DFT results

Task: estimate the r²SCAN ΔSCF on r²SCAN+rVV10 geometries result for a C atom (bonded to 3 H and C; one of 2 alike) of intact adsorbed iPrOH on hydroxylated m-HfO2(001) slab with 7.6 bridge-bonded OH per nm² of surface (surface concentration Γ = 0.95 nm⁻²) (remark: not checked against measurements).
Answer: core-level C 1s binding-energy shift relative to C bonded to 3 H and C in gaseous iPrOH, a mean over 2 such atoms -0.15 eV, initial-state part of the C 1s shift (relative to C bonded to 3 H and C in gaseous iPrOH, a mean over 2 such atoms) 0.86 eV and final-state (screening) part of the C 1s shift (relative to C bonded to 3 H and C in gaseous iPrOH, a mean over 2 such atoms) -1.01 eV